First-principles data

Calculations on SSe5Sn2Ti in P3m1, #156 with r²SCAN+rVV10 yield a mass density of 5.351 g/cc, an average nearest-neighbor distance ⟨dNN⟩ of 2.630 Å, a lattice parameter a of 3.725 Å, a unit-cell edge length c of 18.40 Å and a Ti-site bond length averaged over the 6 nearest neighbours of 2.545 Å. Calculations on AsI6KLi2 in R-3, #148 with DFT-PBEsol yield a volume of 37.4 Å^3/atom. With optPBE-vdW, we obtain for Ag2CuNbS3Te in Cc, #9 (remark: doubtful: it includes the strain energy of another functional's geometry) an energy relative to the Cm ordering with 67% unlike pairs of 10.22 meV per atom. Calculations on C14H18Br2At2N2 in P-1, #2 (+0.75% uniaxial strain parallel to [100]) with DFT-PBEsol (remark: doubtful: the cell isn't fully relaxed) yield a volume of 13.3 Å^3/atom. With GFN1-xTB (tight binding), we obtain for CGe8Si3 in P3m1 a volume of 21.5 Å^3/atom. Calculations on CuTa9 in Cmmm, #65 (lattice fixed to that of V9Cu) with DFT (r2SCAN) yield an electronic DOS in a window of about ±0.2 eV centered on the Fermi energy of 0.787 states/eV per atom. With DFT-PBEsol, we obtain for Ga2NiPdZr8 in P422, #89 a bulk modulus B of 122 GPa. With GW (G₀W₀@r²SCAN), we obtain for B3Ga2N5 in Cm, #8 ((010) in-plane biaxial strain of +1.5%, no out-of-plane cell relaxation) a calculated smallest direct gap of 5.043 eV. Calculations on molybdenum diphosphide in Cmc2_1, #36 (biaxial ε∥ = +1.6%, (001) plane) with DFT (r2SCAN) yield a maximum distance from Mo to its first-shell neighbors of 2.545 Å and a relative change in the (001) interplanar spacing of -1.028 %. With PET-MAD-S 1.6 (machine-learned potential), we obtain for BeCd3S4 in P-43m a bulk modulus B of 69 GPa. With PET-OMAD-S (machine-learned potential), we obtain for SrAg2GeS2Se2 in P1 (P1 order with 56% unlike pairs) a bulk modulus B of 43 GPa. With WC, we obtain for Br4I2K2Ti in C2/m, #12 (under 1.5 GPa) (remark: doubtful) an effective mass of electrons of 1.48 m₀.